Calculated properties

At the rev-vdW-DF2 level, solid Al(PEt3)Cl3 (molecular crystal, space group P21/c, 4 formula units per primitive cell, hypothetical packing copied from the Ga analogue) shows a density of 1.361 g/cm³ and a lattice constant along the unique axis of 12.757 Å. At the r²SCAN+rVV10 level, polar orthorhombic HfO2 (space group 29) with cation-site Tm at 12.5% and compensating O vacancies on 3.12% of the O sublattice (stress-free, one quasi-random Hf28Tm4O62 cell) shows a density of 10.254 g/cm³ and an effective polar phonon frequency of 290 cm-1. At the rev-vdW-DF2 level, solid Mg(C13H25N2)2 (C13H25N2 has SMILES CC(=CC(C)=NC(C)(C)C)[N-]C(C)(C)C) (molecular crystal, space group P21/c, 4 formula units per primitive cell) shows a density of 1.098 g/cm³ and a lattice constant along the unique axis of 17.227 Å. According to PBEsol, randomly distributed Ru_Si substitutional defects in orthorhombic Ru2Si in #62 (6.2 per 100 lattice sites, or 19% of the Si sites) has a density of 10.4 g/cm³ and a volume change from the perfect crystal with as many sites (uncertain by 0.5 points or more) of 1.1 %. At the PBEsol level, vacancies created by randomly removing N atoms in cubic HfN in #225 (2.9 per 100 lattice sites, or 6% of the N sites) shows a density of 14.1 g/cm³ and a volume change from the perfect crystal with as many sites (uncertain by 0.5 points or more) of 0.0 %. According to r²SCAN+rVV10, monoclinic (P21/c) Hf0.5Zr0.5O2 with Al on 3.12% of the cation sites, Ga on 3.12% of the cation sites and compensating vacancies on 1.56% of the O sites (stress-free, one quasi-random Hf15Zr15AlGaO63 cell) has a density of 7.760 g/cm³ and an effective polar phonon frequency of 345 cm-1. According to r²SCAN+rVV10, polar orthorhombic Hf0.5Zr0.5O2 (space group 29) with cation-site Sr at 3.12% and compensating O vacancies on 1.56% of the O sublattice ((001) film at +2% biaxial strain, one quasi-random Zr16Hf15SrO63 cell) has a density of 7.819 g/cm³ and an effective polar phonon frequency of 280 cm-1. At the r²SCAN+rVV10 level, yttrium-doped wurtzite AlN (8.33% of cation sites) ((0001) film at -2% biaxial strain, one quasi-random Al44Y4N48 cell) shows a density of 3.611 g/cm³, an effective polar phonon frequency (perpendicular to c) of 663 cm-1 and an effective polar phonon frequency (along c) of 597 cm-1. At the r²SCAN+rVV10 level, charge-compensated Mn-doped tetragonal HfO2 (P42/nmc) with Mn on 6.25% of cation sites and vacancies on 3.12% of O sites (stress-free, one quasi-random Hf30Mn2O62 cell) (remark: the tetragonal cell is distorted, and is tetragonal only on average) shows a density of 10.158 g/cm³ and an effective polar phonon frequency of 258 cm-1. At the r²SCAN+rVV10 level, magnesium- and tantalum-codoped wurtzite AlN, with 16.7% and 8.33% of cation sites occupied, respectively ((0001) film at +3% biaxial strain, one quasi-random Al36Mg8Ta4N48 cell) shows a density of 3.905 g/cm³, an effective polar phonon frequency (perpendicular to c) of 590 cm-1 and an effective polar phonon frequency (along c) of 521 cm-1. According to r²SCAN+rVV10, ZrO2 in the monoclinic P21/c structure, Si content 3.12% of cation sites, uncompensated oxygen-vacancy content 1.56% of oxygen sites (stress-free, one quasi-random Zr31SiO63 cell) has a density of 5.738 g/cm³ and an effective polar phonon frequency of 357 cm-1. At the PBEsol level, the amorphous phase of LuSi (melt-quenched) (remark: a learned potential made the glass) shows a density of 8.14 g/cm³ and a volume change from the Cmcm crystal with as many atoms (uncertain by 0.5 points or more) of 5.7 %. At the r²SCAN+rVV10 level, charge-compensated Y-doped tetragonal ZrO2 (P42/nmc) with Y on 6.25% of cation sites and vacancies on 1.56% of O sites (clamped to the polar phase's (001) plane at -2% biaxial strain, in its own lowest orientation, one quasi-random Zr30Y2O63 cell) shows a density of 6.154 g/cm³ and an effective polar phonon frequency of 253 cm-1. At the RPBE on rescaled r²SCAN cells level, amorphous-phase TiSi (without spin) (remark: not checked against measurements; a learned potential made the glass) shows a density of 4.07 g/cm³. At the r²SCAN+rVV10 level, amorphous MgSiO3 (over 5 cells of 110 atoms) (remark: a learned potential made the glass) shows a density of 2.81 g/cm³. At the r²SCAN+rVV10 level, Lu+Nb co-substituted ZrO2 with the tetragonal P42/nmc structure (cation-site fractions: 6.25% Lu, 6.25% Nb) (stress-free, one quasi-random Zr28Lu2Nb2O64 cell) shows a density of 6.344 g/cm³ and an effective polar phonon frequency of 217 cm-1.